Simulation summary

DFT (LDA) run on Pb2GeCl6 (space group C2/m), on the lattice of Pb2GeBr6 finished: conduction-band effective mass = 0.75 m0
PBEsol+DMFT run on NiSmSi (space group I4_1md, tetragonal) finished: largest lasting magnetic moment of any d shell in the paramagnetic regime = 0.053 μB, largest instantaneous d-shell moment m_inst = 1.003 μB, m*/m_band = 1.117
PET-OMat-S (machine-learned potential) run on SnCr3 (space group Pm-3n, cubic) finished: K0 = 210 GPa
DFT-r2SCAN run on AlInZn3Se6 (space group R3, rhombohedral), (0001) biaxial strain, ε = +1.5% finished: hole effective mass (harmonic mean over directions) = 0.495 m0, median optical transition energy = 5.701 eV, strain energy per atom = 3.055 meV per atom, average in-plane stress (tensile positive) = 1.363 GPa
DFT-PBEsol run on Co7Rh (space group Fm-3m, cubic), (001) biaxial strain, ε = +4.5% finished: strain energy per atom = 30.50 meV per atom, average in-plane stress (tensile positive) = 8.625 GPa
DFT-PBEsol run on Ni9ZnP2 (space group P4/mmm) finished: heat of formation = -0.3 eV per atom
PBEsol+U run on LuF3 (space group P6_3/m, hexagonal) finished: elastic constant C33 = 186.4 GPa, elastic constant C44 = 56.49 GPa, ν_VRH = 0.283, polycrystalline longitudinal sound velocity = 4.229 km/s, transverse sound velocity vt of the polycrystalline aggregate = 2.328 km/s, θD from elastic constants = 332.5 K
DFT-PBEsol run on ordered Ga0.6Al0.4P0.8As0.2 (space group R3m, rhombohedral), fixed Ga3Al2P4Sb cell finished: theoretical electronic band gap = 1.2 eV
DFT-HSE06 run on V2WCr2 (space group R-3m) finished: DOS within ~0.2 eV of EF = 0.416 states/eV per atom
PET-MAD-S 1.6 (machine-learned potential) run on NbCoSr2O6 (space group Fm-3m, cubic) finished: average volume per atom = 12 A^3/atom
HISS run on TlCr (space group Fd-3m, cubic) finished: magnetic moment = 0.0 μB/atom
DFT-PBEsol run on CoZr3Hf3Sb2 (space group P-62m, hexagonal) finished: average volume per atom = 20 A^3/atom